With ωB97X-D3(BJ), we obtain for gaseous WF2Cl (name: chlorodifluorotungsten) a W–F interatomic distance (central atom to ligand) of 1.869 Å, a tungsten–chlorine distance of 2.259 Å, a θ_min(Cl–W–F) of 120 degrees, a maximum Cl-W-F angle of 121 degrees and a ∠F–W–F of 119 degrees. Calculations on gaseous WF3 with PBE0-D3(BJ) yield a coordination bond length W-F, central atom to ligand of 1.859 Å, an IAO charge on the central W of 1.49 e and a central-atom W charge from Bader charge analysis of 2.00 e.